Calculated properties

- Co8NbHf2Sc (R3m, No. 160): DFT (r2SCAN) site-projected magnetic moment of Sc -0.29 Bohr magnetons, site-projected magnetic moment of Nb -0.30 Bohr magnetons
- Hf2TiNiPd3As4 (Pm): DFT (r2SCAN) density of states at the Fermi level with spin-orbit coupling 0.14 per eV per atom
- Ca2PdCu3Sb4 (P-4m2): DFT (r2SCAN) maximum ρλ over the transport axes 27.0 ×10⁻¹⁶ Ω m²
- Ba2SiTe2S2 (P21/m, No. 11): r2SCAN+rVV10 rigidity modulus 17.3 GPa, Young's modulus 44.0 GPa, ν 0.27, theoretical density 4.70 g/cc, bulk modulus under hydrostatic loading 32.2 GPa, universal elastic anisotropy index 1.0
- PtNi7Si8 (P-1, No. 2): DFT (r2SCAN) Bader volume averaged over Ni sites 12.0 Å³, Bader volume averaged over Pt sites 20.0 Å³, Bader volume averaged over Si sites 11.7 Å³
- SbH3SO4F6 (P-1, No. 2): r2SCAN+rVV10 E_f -1.81 eV per atom
- MnGa2I2Br6 (C2/m): r2SCAN+U+rVV10 d_NN(Ga–Br) 2.30 Å, d_NN(Ga–I) 2.54 Å, d_NN(Mn–Br) 2.69 Å
- Rh4RuCr3 (I4/mmm, No. 139): DFT (r2SCAN) d_NN(Cr–Rh) 2.67 Å, d_NN(Ru–Rh) 2.67 Å